{"compound": "Sc₂Al₃Ge₂", "space_group": "C2/m", "system": "(100) surface, 4.8-Å-thick slab", "method": "DFT-HSE06", "work function [eV]": 4.1}
{"compound": "Cu₂HgBr₃I", "space_group": "Cm", "system": "neutral Br-on-I antisite defect, 35 atoms per supercell", "method": "HSEsol", "calculated widest gap near the Fermi level [eV]": 1.506, "calculated gap between filled and empty levels [eV]": 1.506}
{"compound": "Mg₃Pd₄Al₂", "space_group": "P-3m1", "system": "(0001) surface, 8.4-Å-thick slab", "method": "DFT-r2SCAN", "density of states within about 0.2 eV of the Fermi level [states/eV per atom]": 0.317}
{"compound": "Ba3SrNb2O9", "space_group": "P-3m1", "system": "Y substituting for Ba (12-fold site), 1 in 9", "method": "DFT-HSE06", "remark": "doubtful: it includes the strain energy of another functional's geometry", "substitution energy [eV]": 1.5}
{"compound": "Ti₇VSi₈", "space_group": "Pmmm", "system": "Al on the Si site (next to 4 Si, 7 Ti and 1 V), substitution level 1/16", "method": "r²SCAN+SOC", "density of states within about 0.4 eV of the Fermi level [states/eV per atom]": 0.582}
{"compound": "SrMgS₂O₈", "space_group": "R-3", "system": "N on the O site (3-fold site), substitution level 1/24", "method": "DFT-HSE06", "substitution energy [eV]": 5.0}
{"compound": "Na5RuO4", "space_group": "C2/m", "method": "DFT-HSE06", "largest spin moment on one atom [μB]": 2.331}
{"compound": "PtCo2Ru2Al5", "space_group": "C2/m", "method": "DFT-r2SCAN", "density [g/cm³]": 7.639, "mean distance to the nearest neighbour [Å]": 2.459, "lattice constant a [Å]": 12.07, "lattice constant b [Å]": 4.016, "lattice constant c [Å]": 6.981, "β of the conventional cell [°]": 123.4}
{"compound": "Y₂ZnMnO₆", "space_group": "C2/m", "system": "vanadium on the Mn site, substitution level 1/4", "method": "DFT-r2SCAN", "net spin moment of the cell [μB]": 10, "largest spin moment on one atom [μB]": 2.636}
{"compound": "Sr₂HfS₄", "space_group": "Pbam", "method": "rev-vdW-DF2", "remark": "doubtful: it includes the strain energy of another functional's geometry", "energy of formation [eV per atom]": -2.1}
{"compound": "ScAlO3 perovskite", "space_group": "Pnma", "system": "Ge substituting for Al, 12.5% Ge", "method": "DFT-PBEsol", "net spin moment of the cell [μB]": 1, "largest spin moment on one atom [μB]": 0.255}
{"compound": "LiVSe2", "space_group": "R3m", "system": "(11-20) surface, 16.8 Å film", "method": "DFT-r2SCAN", "surface energy [J/m²]": 0.7}
{"compound": "LaPtGa2", "system": "(001) film, about 9 Å thick (on the ordered crystal's own axes)", "method": "HISS", "calculated band gap [eV]": 0.0}
{"compound": "ScRh₃", "space_group": "Pm-3m", "system": "(311) surface, 7.0-Å-thick slab", "method": "vdW-DF2", "density of states within about 0.2 eV of the Fermi level [states/eV per atom]": 1.103}
{"compound": "La₅Rh₂Bi", "space_group": "Fmmm", "system": "Pb on the Bi site, substitution level 1/4", "method": "DFT-PBEsol", "substitution energy [eV]": 0.6}
{"compound": "CoPS", "space_group": "P2₁/c", "system": "(001) surface, 13.3-Å-thick slab", "method": "HISS", "calculated smallest direct gap [eV]": 1.637}
{"compound": "InAlAsSb", "space_group": "P-4m2", "system": "neutral Sb-on-Al antisite defect, 32 atoms per supercell, pure elements as reference", "method": "MS0", "remark": "doubtful: it includes the strain energy of another functional's geometry", "defect formation energy [eV]": 2.2}
{"compound": "Ta₂NbFe₈Ga", "space_group": "P3m1", "system": "neutral Ta vacancy (next to 12 Fe, 3 Ga and 1 Nb), 36 atoms per supercell, pure elements as reference", "method": "DFT-PBEsol", "remark": "doubtful", "defect formation energy [eV]": 3.6}
{"compound": "CaHgBr2", "space_group": "R-3m", "system": "(11-20) surface, 6.2 Å film", "method": "DFT-r2SCAN", "surface energy [J/m²]": 0.3}
{"compound": "Sr3Zn2Al7", "space_group": "C2/m", "system": "neutral Al vacancy (7-fold site), 36-atom cell, from the pure elements", "method": "DFT-PBEsol", "defect formation energy [eV]": 1.4}
{"compound": "Ba₅V₅O₁₄", "space_group": "P-3m1", "method": "DFT-r2SCAN", "remark": "doubtful: the run may have ended in a false, metastable or unconverged electronic or spin state", "density of states within about 0.4 eV of the Fermi level [states/eV per atom]": 0.264, "spin polarisation near the Fermi level [%]": 96.57}
{"compound": "Sr9In3O2", "space_group": "P-3m1", "system": "Ba substituting for Sr (12-fold site), 1 in 18", "method": "r²SCAN+SOC", "remark": "doubtful: it includes the strain energy of another functional's geometry", "substitution energy [eV]": 0.1}
{"compound": "Al₈C₃N₄", "space_group": "R-3m", "system": "Se on the C site (4-fold site), substitution level 1/12", "method": "DFT-r2SCAN", "substitution energy [eV]": 1.4}
{"compound": "Fe₆AlIn₃Si₆", "space_group": "P1", "method": "DFT-HSE06", "mean distance from In to its 13 nearest neighbours [Å]": 2.818}